Formula	System	Method	Remark	Change in the interfacial barrier EC − EF on ferroelectric switching (P away from minus toward the electrode) [eV]
polar Pca2_1 Hf0.5Zr0.5O2(001) slab between the (110) faces of two tungsten electrodes shorted together	8 cation planes thick, ordered alloy, bcc W strained to fit the film, abrupt single-domain model, polarization counted from cubic fluorite, with 1/2 H added for each outermost cation at its top interface, at the top electrode	LDA on r²SCAN+rVV10 geometries	the same calculation in r2SCAN+rVV10 missed its lab check; includes any change in the interface's bonding	-0.10